Q: What does r²SCAN+rVV10 give for hydroxylated α-Al2O3(0001), with 5.1 terminal OH and 5.1 bridging OH per nm² (remark: a thin slab's edges, which may be those of its other face)?
A: The valence band edge position vs. vacuum is -7.48 eV and the E_CBM − E_vac is -1.74 eV.

Q: What does r²SCAN+rVV10 give for free-standing monolayer BiOCl (remark: such values missed their lab check)?
A: The valence band edge position relative to vacuum is -7.71 eV.

Task: estimate the HSE06//r²SCAN+rVV10 result for AlN(0001), with three F for every four top Al atoms (remark: the slab has an unscreened polarization field; a thin slab's edges, which may be those of its other face).
Answer: valence band edge position vs. vacuum -9.03 eV

Task: estimate the HSE06//r²SCAN+rVV10 result for fluorinated bixbyite Y2O3(111), with 3.1 bridging F per nm² (remark: a thin slab's edges, which may be those of its other face).
Answer: valence band edge position vs. vacuum -6.72 eV and E_CBM − E_vac -1.59 eV